First-principles data

crystal; system; functional; remark; result
silicon (Si); Ge substitutional next to a Cu interstitial, defect charge 0, electron spin 1/2, point symmetry close to C_2v; PBEsol on HSE06 geometries; probably depends on the cell's size; "total copper spin population 0.09 electrons; total germanium spin population 0.01 electrons; total silicon spin population 0.90 electrons"
monoclinic hafnium dioxide; In substitutional on Hf next to a Cu interstitial, charge state -1, total spin 1/2, approximate point group C1; DD-PBE0 on HSE06 geometries; this charge is never the stable one; "total copper spin population 0.26 electrons; total hafnium spin population 0.37 electrons; total indium spin population 0.00 electrons; total oxygen spin population 0.37 electrons"
tetragonal germanium oxide; Cu substitutional on Ge, defect charge -2, spin quantum number 1/2, local symmetry approx. C2h; r²SCAN on HSE06 geometries; -; "total copper spin population 0.75 electrons; total germanium spin population -0.01 electrons; total oxygen spin population 0.27 electrons"
zinc(II) oxide (ZnO); Cu substitutional on Zn next to a Li substitutional on Zn, q = -1, S = 1/2, approximate Cs symmetry; HSE06 hybrid DFT; -; "total copper spin population 0.80 electrons; total lithium spin population 0.00 electrons; total oxygen spin population 0.20 electrons; total zinc spin population 0.01 electrons"